Computed values

formula  symmetry  system  method  remark  result  experiment
CoSc$_2$HfO$_6$  Ibca, No. 73  -  r2SCAN+U+rVV10  the magnetic order is undecided  largest atomic moment 2.63 μB; magnetisation 0.00 T; lead of parallel spins over the best other order -1 meV per magnetic atom  -
BiRu$_3$O$_9$  R$\bar{3}$, No. 148  -  HSE  -  calculated least direct gap 1.83 eV  -
NaY$_2$F$_7$ (01$\bar{1}$2)  R$\bar{3}$m, No. 166  -  r²SCAN  -  ionization energy 9.05 eV  -
Ca$_2$PbSnTe$_4$  P4/mmm, No. 123  -  r2SCAN+rVV10  -  volume 32.7 Å³/atom  -
Li$_4$MgGa$_2$SnO$_8$  P4$_3$2$_1$2, No. 96  -  r²SCAN  -  bulk modulus 131 GPa  -
alpha-molybdic oxide  -  -  r2SCAN+rVV10  -  density 4.83 g/cm³; cohesive energy 5.71 eV/atom  density 4.696 g/cm³ (299 K), cohesive energy 5.5367 eV per atom (rhombic, 0 K)
ZrV$_2$O$_4$  P3$_1$21, No. 152  -  r²SCAN  -  calculated band gap 0.48 eV  -
Mn6Sn2C  Fm-3m  -  r²SCAN  -  formation energy -0.08 eV/atom  -
BaPaTaO$_6$  Pna2$_1$, No. 33  -  r²SCAN  -  static dielectric constant 24.9  -
NaCa$_3$SiS$_3$  P$\bar{4}$2m, No. 111  -  r²SCAN  -  volume 23.3 Å³/atom  -
LaSmGaAlO6  Pc  -  TASK  4f levels left out  calculated band gap 5.95 eV  -
Mg3CdS4  I4/mmm  -  r2SCAN+rVV10  -  formation energy -1.45 eV/atom  -
RbSr$_3$Cu$_{11}$GaO$_{16}$  Cm, No. 8  -  HSE  -  formation energy -1.21 eV/atom  -
In2AlP3  Cmc21  -  HSE  -  volume 23.8 Å³/atom  -
ZnIn$_2$Se$_2$S$_2$ (331)  F$\bar{4}$3m, No. 216  -  r²SCAN  may be polar  surface energy 0.46 J/m2  -
WO$_3$ (tungstic oxide)  P$\bar{4}$2$_1$m, No. 113  -  r²SCAN  -  net magnetic moment 0.00 μB/atom  -
Ca$_{10}$AgO$_2$(PO$_4$)$_6$  P$\bar{3}$, No. 147  -  r²SCAN  -  bulk modulus 94 GPa  -
ScTiC  F$\bar{4}$3m, No. 216  -  GGA-PBEsol  -  density 3.90 g/cm³; energy above competing phases 85 meV/atom; states at Fermi level 0.77 per eV per atom  -
HeBa$_4$Sc$_4$O$_{10}$  P4/mmm, No. 123  -  r²SCAN  -  formation energy -3.19 eV/atom  -
CaHgO$_2$  R$\bar{3}$m, No. 166  interstitial hydrogen atom  the study of a defect in HSE06 (with r2SCAN's lattice and size correction)  -  interstitial hydrogen's donor level below the conduction-band bottom, by HSE06 1.29 eV; defect's acceptor level by HSE06, above the valence-band top 2.83 eV; defect's deepest level by HSE06, from the nearer band edge 1.29 eV; formation energy of interstitial H⁺ at the valence-band top, from H2 gas, by HSE06 -1.42 eV  -
BaPdSnSe$_4$  I4/mcm, No. 140  -  r²SCAN  the magnetic order is undecided  largest atomic moment 0.70 μB; magnetisation 0.09 T; size of the spin polarisation at Fermi level 34 %; lead of parallel spins over the best other order 0.9 meV per magnetic atom  -
Li6TiW(O2)8  C2/m  -  r²SCAN  -  formation energy -1.33 eV/atom  -
Li$_2$Nb$_3$O$_6$H  P$\bar{6}$m2, No. 187  -  r²SCAN  -  density 5.71 g/cm³; energy above competing phases 18 meV/atom; cohesive energy 5.90 eV/atom  -
Ta$_2$MnCo$_3$  R$\bar{3}$m, No. 166  -  r²SCAN  the magnetic order is undecided  largest atomic moment 2.51 μB; magnetisation 0.56 T; size of the spin polarisation at Fermi level 56 %  -